Calculated properties

crystal & symmetry & case & method & remark & (PF/τ)_max (300 K) [×10¹⁰ W/(m K² s)] & (PF/τ)_max (600 K) [×10¹⁰ W/(m K² s)] & (PF/τ)_max (900 K) [×10¹⁰ W/(m K² s)] \\
\hline
Mg3HfTi2N6 & C2/m & holes & r2SCAN + SOC & The undoped crystal's own electrons and holes change the coefficient by 10 μV/K or more up to 10¹⁹ per cm³ at 900 K, and the second set's often at heavier doping and lower temperature too. Those values hang on the gap, and on giving electrons and holes the same relaxation time. r2SCAN usually makes a gap too narrow. HSE06 gives these bands a gap of 1.49 eV & 14 & 44 & 75 \\
SnI2 & C2/m & electrons & HSE06 + SOC & - & 8.8 & 17 & 23 \\
La3MgAlS7 & P63 & electrons & HSE06 + SOC & - & 5.7 & 10 & 13 \\
Ag$_2$GeTeO$_6$ & No. 146 & mobile holes (h⁺) & r2SCAN + SOC & The undoped crystal's own electrons and holes change the coefficient by 10 μV/K or more up to 10¹⁸ per cm³ at 600 K and up to 10¹⁹ at 900 K, and the second set's often at heavier doping and lower temperature too. Those values, of which some even have their sign reversed, hang on the gap, and on giving electrons and holes the same relaxation time. r2SCAN usually makes a gap too narrow. HSE06 gives these bands a gap of 1.97 eV & 32 & 48 & 49 \\